{"compound": "ZnBe4O5", "space_group": "I-4m2, no. 119", "method": "DFT (r2SCAN)", "atomic volume [Å3/atom]": 7.7}